At the r²SCAN+rVV10 level, a free-standing (001) slab of monoclinic (P21/c) HfO2 with 6 cation layers (2×1 cell, bare faces, 1 tantalum in place of hafnium and 1 nitrogen in place of oxygen per 53 Å² cell, dopants in the first cation layer from the surface) (remark: not checked against measurements; the k-mesh can miss a band edge) shows an ionisation energy (face near the dopants) of 6.93 eV, an ionisation energy (far face) of 7.34 eV, an electron affinity (face near the dopants) of 3.20 eV, an electron affinity (far face) of 3.61 eV and a calculated band gap (counting any surface states) of 3.7 eV.

According to one-shot HSE06 on r²SCAN+rVV10 orbitals and geometries, a free-standing (001) slab of monoclinic (P21/c) ZrO2 with 6 cation layers ((2×1) slab cell, clean, 2 Gd-for-Zr substitution and 1 V_O per 54 Å² surface unit cell, dopants in the surface cation plane) (remark: not checked against measurements; the k-mesh can miss a band edge; 4f levels left out) has an ionisation energy (face near the dopants) of 7.38 eV, an ionisation energy (far face) of 8.60 eV, an electron affinity (face near the dopants) of 2.37 eV, an electron affinity (far face) of 3.59 eV and a calculated band gap (counting any surface states) of 5.0 eV.

According to one-shot HSE06 on r²SCAN+rVV10 orbitals and geometries, a free-standing α-Al2O3(0001) slab (corundum, R-3c) with 7 cation layers (indexed on a 4.8 × 4.8 × 13.0 Å cell, 2×2 cell, bare, 2 Ca for Al and 1 O vacancy per 78 Å² cell, dopants in the second cation layer) (remark: not checked against measurements; the k-mesh can miss a band edge) has an ionisation energy (face near the dopants) of 6.71 eV, an ionisation energy (far face) of 6.99 eV, an electron affinity (face near the dopants) of 1.28 eV, an electron affinity (far face) of 1.56 eV and a calculated band gap (counting any surface states) of 5.4 eV.

According to r²SCAN+rVV10, a slab model of the tetragonal HfO2 (100) surface (P42/nmc, free-standing, 8 cation layers) (uncapped and unpassivated, modeled in a 2×1 cell, hkl referred to a 3.6 × 3.6 × 5.2 Å unit cell) (remark: the same calculation in HSE06 missed its lab check; it may have no barrier to the lower form; only metastable; the k-mesh can miss a band edge) has an ionisation energy (from the bulk band edge, face with the higher vacuum level) of 8.74 eV and an ionisation energy (from the bulk band edge, face with the lower vacuum level) of 7.15 eV.